First-principles data

monoclinic HfO2 (P21/c), Re on Hf's site, with the pure elements as reservoirs | HSE06 (remark: a hybrid suits this metal reservoir poorly; not checked against measurements) | formation energy with Fermi level in mid gap 7.63 eV | most stable charge with Fermi level in mid gap 1 e | formation energy with Fermi level at valence band top (charge +3) 1.75 eV | formation energy with Fermi level at valence band top (charge +2) 2.93 eV | formation energy with Fermi level at valence band top (charge +1) 4.79 eV | formation energy with Fermi level at valence band top (charge 0) 7.75 eV
a free-standing (100) film of 6 cation layers cut from θ (C2/m) Al2O3, indexed on a 11.8 × 2.9 × 5.6 Å cell, 2×1 cell, with 2 NH3 taken up on each face per 33 Å² cell | r2SCAN on r2SCAN+rVV10 geometries (remark: not checked against measurements) | surface energy (mean of both faces, relative to the crystal and free NH3 at 0 K) 0.19 J/m2 | energy relative to the bulk α (corundum, R-3c) phase and free NH3 at 0 K 86.4 meV per cation | energy of the crystal that it was cut from relative to the bulk α (corundum, R-3c) phase 54.6 meV per cation | energy change from the bare film (per NH3 taken up, negative if favorable) -0.620 eV
reaction Cu(Me-amd)* + O* → Cu* + CH3NC(CH3)(O)NCH3* on Cu(111), Me-amd: N,N'-dimethylacetamidinate | RPBE//rev-vdW-DF2 (remark: no saddle was found on the path) | energy of the proposed path's top above the separately adsorbed reactants 1.72 eV
C2H4 adsorbed on Co/Si-terminated CoSi(100) | RPBE//rev-vdW-DF2 (remark: the same calculation in rev-vdW-DF2 missed its lab check on binding energies) | harmonic free energy of adsorption at 10 Pa (200 °C) 0.51 eV | harmonic free energy of adsorption at 10 Pa (300 °C) 0.75 eV | harmonic free energy of adsorption at 10 Pa (400 °C) 0.99 eV
Si(111):H (1 H per top Si) after H → Cl exchange at 7.8 sites/nm², recoil ejection of SiCl from the surface, SiCl with 3 Si-Si bonds to the surface given a translational kick straight out along the normal, its Si starting 2.06 Å under the highest atom, in a 1.15 nm² cell at 0 K | r2SCAN (remark: Bader's method divides the host's own bonds unreliably) | Bader charge of the kicked Si (before the kick) 0.70 e | mean Bader charge of the Si bonded to it (before the kick) 0.05 e
N substituting for O in an orthorhombic Hf₀.₅Zr₀.₅O₂ stack between TiN(111) electrodes with 5.6 nm⁻² excess O, 1.5 Å from the outermost atomic plane of the electrode at interface 1, coordinated by 2 Hf and 3 Ti, 6.3×10¹³ cm⁻² | LAK (remark: one site in one model; the oxide holds a little charge at the Fermi level; only its sign was checked against measurements) | shift of the electron barrier (positive if the effective work function rises) 0.08 eV
clean Ru(0001), reaction [C4H10O3P]H* + Hf(NMe2)4 → [C4H10O3P]Hf(NMe2)3* + HNMe2 (Hf(NMe2)4 = tetrakis(dimethylamido)hafnium) at a full inhibitor layer of butylphosphonic acid (bound by BuPO3H2 → PC4H10O3* + ½ H2; 5.7 per nm²), 1.57 nm² of surface per supercell | r2SCAN+rVV10 (remark: not checked against measurements; a lower path may exist; from a constrained structure, not a true saddle; the reference layer relaxed to a lower form) | transition-state energy (relative to the separated reactants) 5.01 eV | activation barrier (from the adsorbed state) 5.68 eV
Σ3 [11̄0] (441)/(225) asymmetrical tilt grain boundary in bcc tungsten | PBEsol+SOC + Landauer transport (remark: the same calculation in r2SCAN missed its lab check) | specific resistance 1.66 fΩ m² | mean electron reflection probability (incident from the (441) grain) 55.6 % | mean electron reflection probability (incident from the (225) grain) 57.0 % | Landauer conductance per area 0.3393 ×10¹⁵ S/m²
an extra In atom in amorphous SiO2 with one OH group to six Si, Fermi level at mid-gap | PBEsol on r2SCAN geometries (remark: not checked against measurements; the glass is a bond-switching model) | most stable charge state 1 e
gas-phase dissociation GaMe3(CO)⁻ → GaMe2(CO)⁻ + CH3 | ωB97M-V//ωB97X-D3(BJ) (remark: not checked against measurements) | dissociation energy at 0 K 2.63 eV
a-InGaZnO₄ obtained at a quenching rate of 3 K ps⁻¹, 96 O atoms, defect-free, melt-quenched sample 8 | r2SCAN (remark: not checked against measurements; a learned potential made the glass) | standard deviation over atoms of the initial-state O 1s shift 0.33 eV | lowest initial-state O 1s binding-energy shift (relative to their mean) -0.75 eV | highest initial-state O 1s binding-energy shift (relative to their mean) 0.76 eV
pair of neutral He and Cr atoms in vacuum, lowest electronic state found, unrestricted calculation | scalar-relativistic r2SCAN | net number of unpaired spins (0.25 Å apart) 2 | net number of unpaired spins (0.3 Å apart) 2 | net number of unpaired spins (0.35 Å apart) 2 | net number of unpaired spins (0.4 Å apart) 2 | net number of unpaired spins (0.45 Å apart) 0.00 | net number of unpaired spins (0.5 Å apart) 0.00
amorphous mixed oxide of indium, gallium and zinc in the atomic proportions 1:1:2, Zn atom (bonded to 5 O; to 4 O without the defect; 2.55 Å from the defect) at an O vacancy holding two H (charge +2; as one H on metal and a hydroxyl; the missing O was bonded to 1 In, 1 Ga and 2 Zn; nearest metals In at 2.0 Å, Zn at 2.2 Å, Zn at 2.4 Å, Ga at 2.6 Å and Zn at 3.5 Å) | r2SCAN (remark: not checked against measurements; a learned potential made the glass; includes a lasting rearrangement of the glass; without the cell's charged background, about 0.2 eV higher per unit of positive charge; with the core hole its sign may differ) | initial-state Zn 1s binding-energy shift (relative to its element's mean in the defect-free film) 0.15 eV | initial-state Zn 1s binding-energy shift (relative to the same atom without the defect) 0.25 eV
aqueous Si(OH)₃-CH₂CH₂SiH₃ + HF reaction (Si-C cleavage, SiC or SiCO cluster model), 3 added explicit waters, c(etchant) = 1 mol/L, along the associative path | B3LYP-D4/C-PCM (remark: this method missed its lab check) | Gibbs energy rise at 25 °C (between the two points that set ωB97M-V's barrier) 184.0 kJ/mol
Zr₅CuSn₃ (P6₃/mcm), relaxed using the r2SCAN functional | LAK + Boltzmann transport with a constant mean free path (remark: the same calculation in r2SCAN missed its lab check; may not be converged; so anisotropic that a polycrystal's value can lie far from the mean) | apparent carrier density from the size of the mean Hall coefficient at 295 K 4.01 ×10²² cm⁻³ | Hall mobility at 295 K per nm of mean free path 0.763 cm²/(V s)
pair of neutral P and Ge atoms in vacuum, most stable electronic state found, E = 0 for the dissociated atoms | scalar-relativistic LDA (remark: not checked against measurements) | interaction energy (1.8 Å apart) -3.469 eV | interaction energy (2 Å apart) -4.343 eV
noncrystalline SiO₂ surface with 4.1 OH per 100 Å², etch step (*O)SiCl3 + HF(g) → *OH + SiCl3F(g) (HF breaking the last Si-O back bond; once the site has reacted with 2 HCl), central Si with r(Si–O) = 1.61 Å and r(Si–Cl) = 2.01, 2.03, 2.04 Å before reaction, scissile bond 1.61 Å, A_cell = 1.45 nm² | HSE06-D3(BJ)//r2SCAN+rVV10 with a ωB97M-V cluster correction (remark: not checked against measurements; a better way to the gas may need less; one patch of a glass that a learned potential made; one site of one small amorphous model; the surface is metastable, as it has a lower form) | desorption energy of the gaseous product 0.35 eV
amorphous mixed oxide of indium, gallium and zinc in the atomic proportions 2:1:1, O atom (bonded to 1 In and 2 Ga; 3.93 Å from the defect) at an O vacancy (charge 0; the missing O was bonded to 1 In, 1 Ga and 1 Zn; nearest metals Ga at 1.5 Å, In at 1.9 Å, Zn at 2.5 Å, Ga at 3.4 Å and Zn at 3.5 Å) | r2SCAN (remark: not checked against measurements; a learned potential made the glass; with the core hole its sign may differ) | initial-state O 1s binding-energy shift (relative to its element's mean in the defect-free film) 0.07 eV | initial-state O 1s binding-energy shift (relative to the same atom without the defect) 0.00 eV
aqueous conversion of [Pd(C6H4N3)(H2O)3]⁺ (square planar, singlet, ligand bound by 1 ring N) to [Pd(C6H5N3)(OH)(H2O)2]⁺ (square planar, singlet, ligand bound by 1 ring N, protonated at ring N), balanced by liquid water; ligand, in any protonation state: benzotriazole | PBE0-D3(BJ)/SMD//B3LYP-D4 with no outer waters (remark: not checked against measurements) | standard Gibbs energy change at 25 °C -3.5 kJ/mol
PtSi (platinum silicide) (Pnma), free-standing (010) slab, 0.54 nm thick,, 3 monolayers, 300 K, transport along [100] | RPBE on rescaled r2SCAN geometries (remark: not checked against measurements) | ballistic conductance per width 3.62 G₀/nm | ballistic conductance per cross-sectional area 0.512 ×10¹⁵ S/m² | ratio to the bulk's ballistic conductance per area 1.18 | ratio to the bulk's conductivity (at the same constant relaxation time) 0.803
As on S's site in free-standing monolayer 2H-WS2 | dielectric-dependent range-separated hybrid r2SCAN (remark: such values missed their lab check) | transition level above valence band (0/-1) 0.96 eV | transition level below conduction band (0/-1) 1.97 eV | transition level relative to the vacuum level (0/-1) -5.47 eV
the reaction C2H2* → CHC* + H* on Al-terminated θ-CuAl2(001) precovered with 13.7 O per nm², 1.46 nm² cell | harmonic transition-state theory on optB88-vdW//rev-vdW-DF2 (remark: the same calculation in rev-vdW-DF2 missed its lab check on clean surfaces' barriers; the surface itself rearranges; the layer rearranges into a lower form than its reference; an adsorbed state may be short-lived; the layer has a lower arrangement that the search missed; counts from the reactant's rearranged layer; may include a further rebuilding of the surface) | log10 of the forward rate constant in s⁻¹ (200 °C) -7.0 | log10 of the forward rate constant in s⁻¹ (300 °C) -3.4 | log10 of the forward rate constant in s⁻¹ (400 °C) -0.8
the aqueous oxidation of the Ge-Si bond of GeH(SiH3)(OH)-SiH3 (a cluster model of SiGe) by HO2⁻, 3 further explicit waters, etchant at 1 mol/L, multistep oxidation | r2SCAN-D4/SMD//B3LYP-D4 (remark: this method missed its lab check; the change with temperature is unreliable; ωB97M-V's barriers for Ge and SiGe are far above those from measured etch rates) | log10 of the Eyring rate per bond in s⁻¹ (80 °C, 1 mol/L of etchant) 8.1
a shorted capacitor of wurtzite Al0.67Sc0.33N (0001) between W-ended WN(0001) electrodes, 8 cation planes thick, ordered alloy with zigzag chains of the rarer cation, NiAs-type WN strained to fit the film, abrupt single-domain model, planes counted from the interface that the polarization points away from | r2SCAN+rVV10 (remark: not checked against measurements) | out-of-plane polar cation-anion offset in cation plane 7 0.54 Å | out-of-plane polar cation-anion offset in cation plane 8 0.57 Å
gaseous GaH3(PH3), name: trihydrido(phosphine)gallium | ωB97M-V//ωB97X-D3(BJ) | P 3p share of the extra electron's orbital in the rearranged anion 60 % | H 1s share of the extra electron's orbital in the rearranged anion 18 % | Ga 4p share of the extra electron's orbital in the rearranged anion 16 % | root-mean-square radius of the extra electron's orbital in the rearranged anion 2.3 Å
CaF₂ (calcium fluoride) (Fm3̄m), O_F defect | G0W0 from r2SCAN + r2SCAN relaxation energies (remark: the host's gap may be too narrow; not converged with the cell's size; not checked against measurements) | transition level above valence band (0/-1) 5.91 eV
Hf(N(CH3)2)3(NH3) adsorbed on Hf/N-terminated HfN(100) | rev-vdW-DF2 (remark: the program warned about an electronic state) | shortest bond from adsorbate Hf to surface N 2.17 Å | shortest bond from adsorbate Hf to surface Hf 3.10 Å | shortest bond from adsorbate N to surface Hf 2.29 Å | longest Hf-N bond length within the adsorbate 2.41 Å | longest C-N bond length within the adsorbate 1.47 Å | Hf-C bond length within the adsorbate 2.66 Å
reaction of HF₂⁻(aq) with the low-k SiOCH model cluster Si(OH)₂F-CH₃ that cleaves the Si–C bond, 3 extra explicit H2O, [etchant] = 1 M, direct route, no adduct | r2SCAN-D4/SMD//B3LYP-D4 (remark: this method missed its lab check) | Gibbs energy of the reactant complex relative to the separated reactants (25 °C) 1.3 kJ/mol | Gibbs energy of the transition state relative to the separated reactants (Si-F forms, Si-C breaks and H transfer, 25 °C) 126.7 kJ/mol | Gibbs energy of the product complex relative to the separated reactants (25 °C) -103.5 kJ/mol
amorphous In-Ga-Zn oxide (In:Ga:Zn = 3:1:1), In atom (neighbours O at 2.09, 2.09, 2.16 and 2.24 Å; H at 2.23 Å; nearest metal Ga at 2.83 Å; 2.1 Å from the defect) at an O vacancy holding one H (charge 0; as H on metal; the missing O was bonded to 2 In, 1 Ga and 1 Zn; nearest metals In at 2.0 Å, In at 2.1 Å, In at 2.5 Å, Zn at 2.6 Å and Ga at 3.2 Å) | LAK on r2SCAN geometries (remark: a learned potential made the glass; this form is never the stable one in HSE06) | net s spin on the atom (in its PAW sphere) 0.045 electrons | net p spin on the atom (in its PAW sphere) 0.038 electrons | net d spin on the atom (in its PAW sphere) 0.008 electrons
β-Si₃N₄(0001) slab capped with 6.0 NH₂/nm² and 6.0 NH/nm², etch step (*N)2(*NH)SiF + H2O(g) → (*N)2SiF(OH)···*NH2 (H2O adding across the Si-N back bond (to *NH); biaxially strained by +4%), simulation box with 1.62 nm² in-plane area | transition-state theory on RPBE//r2SCAN+rVV10 (remark: r2SCAN+rVV10 missed its lab check on barriers) | log10 of the rate of crossing the barrier in s⁻¹ (from the gas at 1 Torr, per free site, 25 °C) -27.4 | log10 of the rate of crossing the barrier in s⁻¹ (from the gas at 1 Torr, per free site, 250 °C) -15.0 | log10 of the rate of crossing the barrier in s⁻¹ (from the gas at 1 Torr, per free site, 600 °C) -8.3 | log10 of the rate constant of crossing the barrier in s⁻¹ (from the adsorbed state, 25 °C) -19.8
amorphous phase of Mo₄₈Si₁₂C₄₀, static configuration from a melt quench | LDA + Kubo-Greenwood on PBEsol geometries (remark: the same calculation in r2SCAN missed its lab check on glasses; some light atoms bonded to each other; a learned potential made the glass) | residual resistivity 182 μΩ cm
clean monoclinic ZrO₂(1̄11) slab, Hf atom (bonded to 4 N, and to 2 O of the surface) of intact adsorbed Hf(NMe2)4, areal coverage of 0.75 per square nanometer | PBEsol ΔSCF on r2SCAN+rVV10 geometries (remark: not checked against measurements; less sure for a transition metal in a compound) | core-level Hf 4f7/2 binding-energy shift (relative to Hf bonded to 4 N in gaseous Hf(NMe2)4) 0.23 eV